When Ag$_2$ZnSiSe$_4$ (space group I-42m, #121) (using the Ag$_2$ZnSiS$_4$ cell parameters) is calculated with B3PW91, the calculated direct band gap is 2.246 eV.
When NaGaGeBrCl$_5$ (space group P1, #1) is calculated with HSE12s, the calculated direct band gap is 3.855 eV.
When TeOCl$_2$ (space group Pca2$_1$, #29) is calculated with rVV10, the calculated direct band gap is 2.720 eV.
When MgHg3Te4 (space group I-42m) is calculated with MS-PBEl (remark: doubtful: the gap is so narrow that the bands may be crossed or inverted), the calculated direct band gap is 0.108 eV.